First-principles data

otherwise uncovered (10-10) surface of InN, reaction In(CH3)2* + H* → InCH3* + CH4(g) (elimination from an adsorbed fragment; the group's CH3 leaves with the other site's H) at two bonded surface atoms (In-H and N-In(CH3)2), 1.61 nm² cell by RPBE//r2SCAN+rVV10 (remark: not checked against measurements; a lower path may exist; the surface rearranged as it relaxed) => activation barrier relative to the start of the reaction pathway 1.35 eV, barrier for the back reaction of the adsorbed products 1.83 eV
aqueous conversion of [Fe(C7H6N2)(H2O)5]³⁺ (octahedral, sextet, ligand bound by 1 ring N, protonated at ring N) to [Fe(C7H6N2)(H2O)6]³⁺ (pentagonal bipyramidal, sextet, ligand bound by 1 ring N, protonated at ring N), balanced by liquid water; ligand, in any protonation state: benzimidazole by r2SCAN-D4/SMD//B3LYP-D4 with no outer waters (remark: not checked against measurements) => change in standard Gibbs free energy at 25 °C 43.4 kJ mol⁻¹
the reactant complex of the gas-phase silylation Co(acac)2 + SiHCl3 → Co(SiCl3)(acac) + Hacac, quartet; Hacac: acetylacetone (enol), acac: acetylacetonate by ωB97X-D3(BJ) => r(Co–O) of the scissile bond 1.95 Å, Co–O Mayer BO (bond cleaved in the reaction) 0.95, r(H–Si) of the scissile bond 1.46 Å, H–Si Mayer BO (bond cleaved in the reaction) 0.94, d(Co–Si) for the bond formed by the reaction 3.77 Å, MBO of the Co–Si bond that forms in the reaction 0.00
CeO2 (space group Fm-3m, No. 225), fluorite-type structure, in tension along [100], other stresses relaxed by r2SCAN (remark: run without spin, though a magnetic state lies lower at the highest stress; past the first instability in r2SCAN) => length of the most stretched O–O bond at 52.5% tensile strain 4.148 Å, length of the most stretched O–O bond at 55% tensile strain 4.216 Å, length of the most stretched O–O bond at 57.5% tensile strain 4.284 Å
gas-phase insertion TaH3Cp2 + SiF2 → TaH2(SiHF2)Cp2 by ωB97M-V//ωB97X-D3(BJ) (remark: this method missed its lab check on activation energies) => activation enthalpy at 298 K relative to the separated reactants on the singlet surface -10.1 kJ mol⁻¹
molybdenum interfacial diffusion at the coincidence-lattice interface of Cu(111) against Si3N4(0001) in its β phase, matched at 9:1 surface cells, rotated by 0°, Si3N4 strained by -0.3% and -0.3% by PBEsol (remark: the same calculation in r2SCAN missed its lab check; an idealized interface) => Em of the substitutional Mo–Cu vacancy pair along [-101] 1.41 eV, Em of the substitutional Mo–Cu vacancy pair along [1-21] 1.41 eV, Em(Mo_i) along [-101], interstitial or interstitialcy 1.82 eV, Em(Mo_i) along [1-21], interstitial or interstitialcy 1.82 eV
HfS2 (space group P-3m1, No. 164), 1T polytype, in tension along [2-1-10], other stresses relaxed by r2SCAN+rVV10 (remark: this method missed its lab check; in r2SCAN+rVV10 an instability sets in before the peak) => ideal tensile strength σ_ideal at the first Cauchy stress maximum 20.4 GPa, normalised ideal strength σid/E 0.140
zinc-blende GaAs (space group F-43m, No. 216), oxygen dopant on an arsenic site complexed with a tellurium dopant on an arsenic site, charge +1, spin 1/2, about C1 symmetry, nucleus: Ga with 3 As at 2.46 Å, with the most spin by PBEsol on HSE06 geometries (remark: this charge is never the stable one; the isotropic part lacks core polarization) => A_iso(⁶⁹Ga) 1127 MHz, anisotropic part (A∥ − a_iso)/2 of the ⁶⁹Ga hyperfine interaction 56.1 MHz